{"formula": "H-terminated InP(001)-(2×2)", "case": "neutral Te atom on P's site, one H adsorbed on each dimer, 1.39 nm² slab cell", "xc": "HSE06-D3(BJ)//r2SCAN+rVV10", "remark": "r2SCAN+rVV10 missed its lab check", "segregation energy from the ninth atomic layer to the third atomic layer (negative if favourable) [eV]": -0.30, "segregation energy from the ninth atomic layer to the fifth atomic layer (negative if favourable) [eV]": -0.20, "segregation energy from the ninth atomic layer to the seventh atomic layer (negative if favourable) [eV]": -0.13}
{"formula": "GaAs (001) (clean, c(4x4) beta reconstruction)", "case": "neutral Ge atom on Ga's site, cell cross-section 1.28 nm² parallel to the surface", "xc": "rev-vdW-DF2//r2SCAN+rVV10", "remark": "r2SCAN+rVV10 missed its lab check", "segregation energy from the ninth atomic layer to the third atomic layer (negative if favourable) [eV]": -0.51, "segregation energy from the ninth atomic layer to the fifth atomic layer (negative if favourable) [eV]": -0.13, "segregation energy from the ninth atomic layer to the seventh atomic layer (negative if favourable) [eV]": 0.02}
{"formula": "H-covered InP(001)-2×2", "case": "neutral S atom on P's site, one H on each dimer, 1.39 nm² cell", "xc": "rev-vdW-DF2//r2SCAN+rVV10", "remark": "r2SCAN+rVV10 missed its lab check", "segregation energy from the ninth atomic layer to the third atomic layer (negative if favourable) [eV]": -0.33, "segregation energy from the ninth atomic layer to the fifth atomic layer (negative if favourable) [eV]": -0.12, "segregation energy from the ninth atomic layer to the seventh atomic layer (negative if favourable) [eV]": -0.06}